First-principles data

At the GGA-PBEsol level, tetragonal Hf2Co3NiSi4 (P-4m2) shows a N(E) within ~0.2 eV of EF of 0.652 states/eV per atom, a spin polarisation near the Fermi level of 5.46 %, a largest local magnetic moment (spin contribution) of 0.350 Bohr magnetons, a magnetocrystalline anisotropy energy (MAE, easy axis positive) of 0.000 meV atom⁻¹, a MAE per unit volume (positive for easy-axis anisotropy) of -0.004 MJ/m³ and an orbital magnetic moment μL of the most magnetic species of 0.011 Bohr magnetons. According to mBEEF, hexagonal Co6BSiGe (P-6) (FM) has a N(E) within ~0.2 eV of EF of 0.613 states/eV per atom, a spin polarisation near the Fermi level of -55.72 % and a largest local magnetic moment (spin contribution) of 1.269 Bohr magnetons.